Within PBEsol + defect scattering theory, Ni_Nb in hexagonal niobium disilicide (space group P6₂22) (remark: not checked against measurements) is found to have an orientationally averaged specific residual resistivity (dilute limit) of 88.9 μΩ cm per at.%.
Within r2SCAN+rVV10, the reaction Hf-O + H2O → Hf-OH + H-O of one molecule with one Hf-O bond in amorphous-phase HfO₂ (at one 2.21 Å bond picked as typical, with the attacked Hf bonded to 6 O, and the leaving O to 4 Hf at angles of 92°, 97° and 121° to the bond) (remark: a learned potential made the glass; other bonds change too) is found to have a ZPE correction to the energy of the unreacted molecule next to the bond (relative to the free gas and bare glass) of 0.13 eV and a reaction-energy zero-point correction ΔZPE (free gas and pristine glass as reference) of 0.13 eV.
Within rev-vdW-DF2, Ti(C₆H₆)₂* → Ti(C₆H₆)* + C₆H₆* on Al-terminated Al₃Ti(110) (remark: DFT didn't follow the whole path) is found to have a TS Ti···C distance (bond cleavage) of 2.88 Å, an imaginary frequency of the transition state (magnitude, rigid slab) of 51 cm^-1, a net QTAIM charge on the adsorbate in the transition state of 0.47 e and a ΔZPE‡ (forward) of 0.00 eV.
the reaction acac* + HI* → Hacac* + I* on Mo(110) (Hacac: acetylacetone (enol), acac: acetylacetonate) was studied in r2SCAN+rVV10//rev-vdW-DF2 (remark: not checked against measurements), where its ΔrE for separately adsorbed species equals -1.38 eV.
the first intermediate in the aqueous cleavage of the Si-O bond of Si(OH)3-OH by HF (3 further explicit waters, etchant at 1 mol/L, associative path; at this point: adduct) was studied in B3LYP-D4/C-PCM, where its d(Si–O) for the bond to the leaving group equals 1.774 Å, its Si–F bond distance (new bond) equals 1.742 Å and its ∠(new ligand–central atom–leaving group) equals 178 °.
One H2 molecule in amorphous-phase Nb₂O₅ (at one cell's bottleneck, in a ring of 5 Nb and 5 O atoms, centred 2.12 Å from the nearest atom of the undisturbed glass, closest contact H to O 2.22 Å) was studied in r2SCAN on r2SCAN+rVV10 geometries (remark: not checked against measurements; a learned potential made the glass), where its overall permeation barrier along the optimal minimum-energy path (MEP) through the glass, referenced to the isolated gas species equals 0.62 eV and its activation energy for diffusion, from the most stable site to the top of the easiest path through the glass equals 0.68 eV.
gaseous MoCpMe(CO) (name: carbonyl(cyclopentadienyl)(methyl)molybdenum) was studied in r2SCAN-D4//ωB97X-D3(BJ) (remark: not checked against measurements), where its E(neutral) − E(anion) at the anion's equilibrium geometry equals 1.47 eV.
the (314̄3) twin boundary in hcp Zr was studied in r²SCAN (remark: not checked against measurements; r2SCAN puts another bulk phase lower; the work of separation may be too high; may not be converged; may depend on the cell's size; the boundary is a wide layer), where its work of separation of the interface equals 3.02 J/m^2.
Within r²SCAN, N_O in amorphous In-Ga oxide (In:Ga = 1:5) (at an O site originally bonded to Ga at 1.87 Å, Ga at 1.89 Å, In at 2.13 Å) (remark: a learned potential made the glass; not checked against measurements, and a related check on crystals missed; one site in one model) is found to have a transition level ε(+/-) measured from the VBM of 0.95 eV.
Within PBE0-D3(BJ), the gas-phase reaction Al(nPr)Cl2 → AlHCl2 + propene (remark: the same calculation in ωB97M-V missed its lab check; the saddle lies below the separated products) is found to have a one-step enthalpic barrier at 298 K of 129.1 kJ/mol and a ΔS^‡ for one step at 298 K, 1 bar of -18 J/(mol K).
Within r²SCAN, polar orthorhombic (Pca21) HfO2 with Si on 6.25% of the cation sites ((001) film at -2% biaxial strain, one quasi-random Hf30Si2O64 cell, lowest unconstrained path found for polarization reversal in 32 formula units) (remark: not checked against measurements; the saddle is unconfirmed) is found to have a ferroelectric switching energy barrier of 14.8 meV per formula unit.
One NH3 molecule in amorphous Si4O5N2 (at one cell's bottleneck, in a ring of 7 Si, 3 N and 4 O atoms, centred 2.03 Å from the nearest atom of the undisturbed glass, closest contact H to O 1.94 Å) was studied in transition-state theory on r2SCAN+rVV10 (remark: not checked against measurements; a learned potential made the glass; a lower path may be missing; uncertain by an order of magnitude or more; a real film may be far more permeable), where its log10 permeability coefficient (mol m⁻¹ s⁻¹ Pa⁻¹) for that cell at 200 °C, dilute gas equals -32.7, its log10 permeability coefficient (mol m⁻¹ s⁻¹ Pa⁻¹) for that cell at 400 °C, dilute gas equals -27.6 and its log10 permeability coefficient (mol m⁻¹ s⁻¹ Pa⁻¹) for that cell at 900 °C, dilute gas equals -22.4.